Simulation summary

1. La7AgMn8O24 (space group Pm-3m): r²SCAN+U theoretical band gap of the insulating spin channel 3.59 eV